First-principles data

cubic ordered Cu₂In₀.₅Ga₀.₅ in F4̄3m, no. 216; DFT-r2SCAN; bulk modulus K 122 GPa
Rb2MnCl4 in I4/mmm; r2SCAN+U+rVV10; largest sphere-integrated spin magnetisation 4.45 μ_B [expt.: ordered moment 4.4 μB (tetragonal, for Mn, 4.2 K)]
tetragonal MgTa₂Pd₉ in I4/mmm, no. 139; DFT-r2SCAN; V_zz(Mg) 0.01 ×10²¹ V/m²; V_zz(Ta) -7.12 ×10²¹ V/m²; electric field gradient asymmetry η at the tantalum nucleus 0.00; Ta quadrupolar coupling constant C_Q (absolute value) 546 MHz; highest-frequency Ta NQR line 117 MHz
orthorhombic ScTa₅Ru₆ in Cmmm, no. 65; DFT-r2SCAN; μ_0M_s 0.10 T; spin polarization of the density of states at the Fermi level 57 %
monoclinic K₂(AsF₆)F₂ in C2/m, no. 12; DFT-HSE06; maximum absolute local magnetic moment on F (atomic-sphere integration) 0.48 μ_B
tetragonal ordered IrIn₀.₅Al₀.₅ in P4/mmm, no. 123; DFT-r2SCAN; mean atomic volume 15 A^3/atom
cubic Ra₂SrIrO₆ in Fm3̄m, no. 225; DFT-r2SCAN; conduction-band density-of-states effective mass 1.1 m_e; 300 K effective density of conduction-band states N_C 3e+19 cm⁻³; splitting between the lowest CB and the next like-spin CB 0.44 eV; m_h 3.3 m_e; effective hole mass for density of states calculations 4.2 m_e; effective density of states for holes at T = 300 K 2.2e+20 cm⁻³
triclinic NaBi₃O₂(AsO₄)₂ in P1, no. 1; DFT-r2SCAN; energy separation ΔE to the next valence band 0.28 eV
NaPb2ICl4 in C2/m; r2SCAN+rVV10; energy separation ΔE to the next valence band 0.36 eV
trigonal Y₆ZnGe₂S₁₄ in P3, no. 143; r2SCAN shifted to the HSE06 gap; n_o(589 nm) 2.69; RI at 589 nm (along c) 2.73
rhombohedral Nd₂Ir₇ in R3̄m, no. 166, 193Ir Mössbauer spectrum; DFT-r2SCAN; average isomer shift relative to Ir metal 0.87 mm/s
orthorhombic FeSeS in Pmn2₁, no. 31; DFT-r2SCAN; convex hull distance ΔE_hull 33 meV/atom; cohesive energy E_c 3.77 eV atom⁻¹; density 6.18 g/cm3
orthorhombic Ba₂HgAsP in Cmc2₁, no. 36; r2SCAN+rVV10; number of 5p electrons per barium atom in filled states 6.0; Ba 5p-band center vs. VBM (occupied states) -13.20 eV; number of 5d electrons per mercury atom in filled states 9.9; Hg 5d-band center vs. VBM (occupied states) -7.15 eV; number of 4s electrons per arsenic atom in filled states 1.8; As 4s-band center vs. VBM (occupied states) -9.61 eV
orthorhombic LaY₂TaO₇ in Cmcm, no. 63; r2SCAN shifted to the HSE06 gap; optical absorption edge at 1 μm⁻¹ (direct transitions only) 5.64 eV; theoretical absorption edge offset above E_g 0.32 eV; optical absorption edge at 10 μm⁻¹ (direct transitions only) 6.03 eV; direct contribution to the absorption coefficient at 589 nm 0.00 per μm; ideal solar conversion efficiency of a 0.5 micron thick PV cell without phonon-assisted absorption 0.0 %
orthorhombic Ba₂MnScTe₅ in Cmc2₁, no. 36; DFT-HSE06; theoretical E_g 0.0 eV
PbUSiO6·H2O in P21/c; DFT-r2SCAN; minimum hydrogen–oxygen bond distance d_min 0.97 angstrom; minimum silicon–oxygen bond distance d_min 1.62 angstrom; minimum uranium–oxygen bond distance d_min 1.83 angstrom; minimum lead–oxygen bond distance d_min 2.34 angstrom